Crystal; Symmetry; Functional; Result
thallium copper telluride (TlCu3Te3); R-3, #148; r2SCAN+rVV10; total DOS at the Fermi energy calculated with SOC 0.63 per eV per atom
intermetallic Y4Ru3Au; P4/mmm, #123; DFT-r2SCAN; total DOS at the Fermi energy calculated with SOC 0.41 per eV per atom
nickel cobalt oxide (Ni4CoO8); C2/m, #12; r2SCAN+U; "elastic constant C11 332 GPa; elastic constant C12 111 GPa; elastic constant C13 66.0 GPa; elastic constant C22 321 GPa; elastic constant C23 69.4 GPa; elastic constant C33 152 GPa"
calcium nickel gallium phosphide (Ca2Ni7GaP3); I-4m2, #119; DFT-r2SCAN; "unscreened plasma frequency 3.53 eV; √⟨v_F²⟩ 3.78 ×10⁵ m/s; interconnect figure of merit ρλ 15.4 ×10⁻¹⁶ Ω m²; min. plasma freq. 1.02 eV; maximum plasma frequency 4.27 eV; ρ0λ along the best axis 10.6 ×10⁻¹⁶ Ω m²"
barium bismuth antimonide (Ba2BiSb); Amm2, #38; r2SCAN+rVV10; "spectral reflectance R(λ) at 450 nm 43 %; spectral reflectance R(λ) at 550 nm 40 %; spectral reflectance R(λ) at 633 nm 39 %; spectral reflectance R(λ) at 650 nm 38 %"
intermetallic Co2Al3; I4/mmm, #139; DFT-r2SCAN; "imaginary part of the interband dielectric function at 3 eV 15; imaginary part of the interband dielectric function at 5 eV 16"
Zr3NiIr2Zn2Ga; Amm2; DFT-r2SCAN; "dNN(Ni–Ga) 2.43 Å; dNN(Ni–Zn) 2.49 Å; dNN(Ir–Zn) 2.72 Å; dNN(Zr–Ir) 2.76 Å"
O5 P1 W1; Pna21, #33; r2SCAN+U; electron effective mass along c 0.37 m0